First-principles data

Within ωB97X-D3(BJ), the gas-phase protolysis MoCp2Cl2 + N2H4 → Mo(NH2NH)CpCl2 + CpH is found to have a transition-state entropy at 298 K and 1 bar (relative to the separated reactants, triplet path, step 2 of 2) of -149.4 J/(mol K) and a zero-point contribution to the transition-state enthalpy (relative to the separated reactants, triplet path, step 2 of 2) of -15.6 kJ/mol.
Within r²SCAN+rVV10//rev-vdW-DF2, Si-terminated HfSi(210) (lattice constants b < c < a) with adsorbed OH (remark: the same calculation in rev-vdW-DF2 missed its lab check) is found to have a formation energy (against H2O(g) and H2(g)) of -1.32 eV.
Within r²SCAN+rVV10, H-passivated 4H-SiC(000-1), one H on each outermost C, after 2.0 HCl per nm² have been taken up (0.98 nm² surface cell) (remark: a rebuilt layer, which a real surface needn't reach; on the hexagonally stacked one of this polytype's two terraces) is found to have a mean Bader charge (added Cl bonded to 1 Si) of -0.80 e and a mean Cl-Si bond length (added Cl bonded to 1 Si) of 2.113 Å.
Within r²SCAN+rVV10 with HSE06 band edges + a hydrogenic model with r²SCAN's band mass, P on Se's site in rock-salt PbSe (space group Fm-3m) (in the growth that favours it most, with chemical potentials relative to the elements of -0.04 eV for P and -1.31 eV for Se) (remark: not checked against measurements) is found to have a formation energy with Fermi level at valence band top (charge 0) of 0.61 eV.